Within DFT (LDA), Be2Zn2STe3 (R3m) (+2.25% shear strain between [11-20] and [0001]) is found to have a total energy per atom referenced to zero strain of 1.075 meV per atom and a shearing stress (τ) of 0.695 GPa.